HSE06-D3(BJ)//r2SCAN+rVV10 predicts that the reaction Ru(chd)(CO)3 → Ru(chd)(CO)2* + CO (Ru(chd)(CO)3 = tricarbonyl(1,3-cyclohexadiene)ruthenium) at a full inhibitor layer of butylphosphonic acid (bound by BuPO3H2 + OH* → PC4H10O3* + H2O; 3.4 per nm²), less one molecule per cell, on amorphous SiO2 with 4.1 OH per 100 Å² of surface (supercell area of 1.45 nm²) (remark: not checked against measurements; from a constrained structure, not a true saddle; one patch of a glass that a learned potential made; the slab has a lower form) has an ETS − E(separated reactants) of 1.41 eV, a surface reaction barrier starting from the adsorbed state of 2.27 eV and a transition-state energy difference between the inhibited and uninhibited surfaces (inhibited − uninhibited, each at its best site) of 0.62 eV.

rev-vdW-DF2//r2SCAN+rVV10 gives the reaction Mo(C6H6)2 → Mo(C6H6)* + C6H6 at a full inhibitor layer of acetic acid (bound by AcOH + NH2* → C2H3O2* + NH3; 4.3 per nm²) on amorphous Si3N4 with 4.3 NH2 and 4.3 NH per nm² (1.16 nm² cell) (remark: not checked against measurements; a structure isn't fully relaxed; from a constrained structure, not a true saddle; its edge-sharing tetrahedra may be unusually reactive; one patch of a glass that a learned potential made; the slab has a lower form; the true top may be higher) an ETS − E(separated reactants) of 0.71 eV and a transition-state energy difference between the inhibited and uninhibited surfaces (inhibited − uninhibited, each at its best site) of -0.65 eV.

r2SCAN+rVV10 predicts that the reaction TiCl4 → TiCl3* + Cl* at a full inhibitor layer of butanethiol (bound by BuSH → C4H9S* + ½ H2; 5.7 per nm²), less one molecule per cell, on bare Ru(0001) (1.57 nm² cell) (remark: not checked against measurements; the inhibitors move aside, over an unknown barrier; the top may be a constrained point on the way into the layer) has an ETS − E(separated reactants) of -0.10 eV and a transition-state energy difference between the inhibited and uninhibited surfaces (inhibited − uninhibited, each at its best site) of 3.23 eV.

r2SCAN+rVV10 gives the reaction Mo(PhEt)2 → Mo(PhEt)* + PhEt* (Mo(PhEt)2 = bis(ethylbenzene)molybdenum) at a full inhibitor layer of butanal (bound by butanal → C4H7O* + ½ H2; 5.6 per nm²) on bare TiN(100) slab (supercell area of 1.78 nm²) (remark: not checked against measurements; a structure isn't fully relaxed; a surface atom is drawn up, over an unknown barrier; from a constrained structure, not a true saddle; the inhibitors move aside, over an unknown barrier) an ETS − E(separated reactants) of 7.32 eV and a transition-state energy difference between the inhibited and uninhibited surfaces (inhibited − uninhibited, each at its best site) of 7.34 eV.